First-principles data

Task: estimate the LAK ΔSCF on r2SCAN geometries result for an O atom (of a hydroxyl; neighbours Zn at 2.09 Å (which has 5 O), In at 2.13 Å (6 O); H at 0.978 Å; 0.98 Å from the defect) at interstitial H (charge -1; as a hydroxyl; nearest metals In at 2.5 Å, In at 2.6 Å, Zn at 2.6 Å, Zn at 2.7 Å and In at 2.9 Å) in amorphous InGaZnO_x (In/Ga/Zn molar ratio 5/1/6) (remark: a learned potential made the glass; it may ionize in a larger cell; metals trap two of the electrons, and in HSE06 such forms are almost never as stable as charge +1; includes a lasting rearrangement of the glass; without the cell's charged background, about 0.2 eV higher per unit of positive charge).
Answer: core-level O 1s binding-energy shift (relative to its element's mean in the defect-free film) 0.43 eV

Q: What does r2SCAN+rVV10 give for the band of the bend of SiH bonded to two Ge and Si (4 modes per cell) at the reacting site before the step Si-H* + Hf(NMe2)4 → Si-Hf(NMe2)3* + HNMe2 on (2×1)-reconstructed Si0.5Ge0.5(100) surface with each dimer atom capped by a single H (in-plane cell area of 1.2 nm²) (remark: one random arrangement of the alloy)?
A: The harmonic wavenumber of the band's lowest mode is 604 cm-1 and the harmonic wavenumber of the band's highest mode is 621 cm-1.

Q: What does CCSD(T)//ωB97X-D3(BJ) give for the gas-phase dissociation PH2(vinyl) → PH(vinyl) + H (remark: not checked against measurements)?
A: The bond dissociation energy at 0 K is 3.24 eV.

Task: estimate the r2SCAN meta-GGA result for an O atom (bonded to 4 Zn; 3.14 Å from the defect) at an O vacancy (charge 0; the missing O was bonded to 1 In and 4 Zn; nearest metals Zn at 1.7 Å, Zn at 1.7 Å, In at 2.3 Å, Zn at 2.3 Å and Zn at 2.4 Å) in amorphous In-Zn mixed oxide with a molar In-to-Zn ratio of 1:5 (remark: such values missed their lab check; a learned potential made the glass; it may ionize in a larger cell; the sign means little, as η is near 1).
Answer: quadrupole coupling C_Q of ¹⁷O -2.49 MHz and field-gradient asymmetry η 0.96

Task: estimate the HSE06 hybrid DFT result for F at an interstitial site (F_i) in low quartz (SiO2) (remark: a lower state may be missing; the guest may have taken a host atom's site; the host's gap may be too narrow; this method missed its lab check).
Answer: transition level above valence band (+1/0) 1.47 eV and transition level below conduction band (+1/0) 6.36 eV

Task: estimate the PBEsol on r2SCAN+rVV10 geometries result for a freestanding (111)-oriented Hf0.5Zr0.5O2 thin film 4 cation layers thick, cut from the ferroelectric orthorhombic Pca2_1 phase (P_s along c, interleaved Hf and Zr atomic layers, each surface carrying 4 H2O and the positive one donating 1 H⁺ to the negative one, counts per 45 Å² cell) (remark: not checked against measurements; some molecules are loosely bound and turn easily; sensitive to the arrangement of H).
Answer: vacuum level at the polarization's positive face minus that at its negative face 0.58 eV

Q: What does ωB97X-D3(BJ) give for gaseous AlH2(PH3)⁻ (singlet, anion of: dihydrido(phosphine)aluminium)?
A: The zero-point energy is 1.007 eV, the lowest harmonic wavenumber is 98 cm-1 and the highest harmonic wavenumber is 2460 cm-1.

Q: What does RPBE//rev-vdW-DF2 give for Ta(CH3O)2N adsorbed on N-terminated ε-TaN(10-11) (remark: the same calculation in rev-vdW-DF2 missed its lab check)?
A: The formation energy (against Ta(s), CH4(g), H2O(g), NH3(g) and H2(g)) is -1.23 eV.

Q: What does r2SCAN+rVV10 give for a free-standing (10-10) film of 8 cation layers cut from α (corundum, R-3c) Al2O3 (indexed on a 4.8 × 4.8 × 13.0 Å cell, 2×1 cell, bare, doped with 2 Mg for Al and 1 O vacancy per 123 Å² cell, dopants in the outermost cation layer) (remark: not checked against measurements)?
A: The mean effective coordination number of Mg is 3.4, the mean bond length of Mg is 1.938 Å, the mean Bader charge of Mg is 1.68 e, the shortest distance from Mg to Mg is 6.50 Å, the shortest distance from Mg to O vacancy is 1.96 Å and the mean change in the bond vectors far from the dopants is 0.01 Å.

Task: estimate the r2SCAN+rVV10 result for iron atom replacing hafnium in a free-standing 1T-HfS2 monolayer (remark: the carrier is lower when delocalised; such values missed their lab check).
Answer: transition level above valence band (+2/+1) -0.93 eV, transition level below conduction band (+2/+1) 2.55 eV and transition level relative to the vacuum level (+2/+1) -7.63 eV

Task: estimate the ωB97X-D3(BJ) result for the saddle point of the gas-phase WCl5 + (CH3)3CNH2 → W((CH3)3CNH)Cl4 + HCl protolysis step (doublet pathway).
Answer: H-Cl distance (forming bond) 1.38 Å and H-Cl Mayer bond order (forming bond) 0.74

Task: estimate the unimolecular rate theory on CCSD(T)//PBE0-D3(BJ) result for gaseous Si3H8 (partial pressure 10 Pa in 100 Pa of N2) (remark: the same calculation in ωB97M-V missed its lab check on main-group rates).
Answer: log10 of an upper bound on the total one-step unimolecular decomposition rate in s⁻¹ (100 °C) -13.6, log10 of an upper bound on the total one-step unimolecular decomposition rate in s⁻¹ (200 °C) -7.0, log10 of an upper bound on the total one-step unimolecular decomposition rate in s⁻¹ (300 °C) -2.7, log10 of an upper bound on the total one-step unimolecular decomposition rate in s⁻¹ (400 °C) 0.2 and temperature at which an upper bound on the total one-step unimolecular decomposition rate reaches 0.01 s⁻¹ 320 °C

Task: estimate the harmonic transition-state theory on optB88-vdW//rev-vdW-DF2 result for the dissociation of adsorbed Co(CH3C(O)CHC(CH2)O)(acac) into Co(acac)* and CH3C(O)CHC(CH2)O* on Co(0001) (acac: acetylacetonate) (remark: the same calculation in rev-vdW-DF2 missed its lab check on barriers; no saddle, and the path may rise further).
Answer: log10 of the forward rate constant in s⁻¹ (200 °C) 5.0, log10 of the forward rate constant in s⁻¹ (300 °C) 6.5, log10 of the forward rate constant in s⁻¹ (400 °C) 7.5 and log10 of the backward rate constant in s⁻¹ (300 °C, per site at unit coverages) 10.0

Task: estimate the BEEF-vdW on rescaled rev-vdW-DF2 geometries result for the Cu_Al defect 4.2 Å beneath the Al/Ru-terminated (110) surface of RuAl (remark: the same calculation in rev-vdW-DF2 missed its lab check on pure metals).
Answer: substitution energy (Cu taken from solid Cu, Al returned to solid Al) 2.23 eV

Task: estimate the ωB97M-V//ωB97X-D3(BJ) result for the gas-phase dissociation EtPO3H2⁺ → CH2P(O)(OH)2⁺ (rearranged) + CH3 (parent molecule: ethylphosphonic acid) (remark: not checked against measurements).
Answer: dissociation energy at 0 K 1.99 eV

Task: estimate the r2SCAN-D4//ωB97X-D3(BJ) result for the gas-phase dissociative ionization e⁻ + AlCpCl2 → AlCl2⁺ + Cp + 2 e⁻ (remark: not checked against measurements).
Answer: thermochemical threshold energy at 0 K 11.20 eV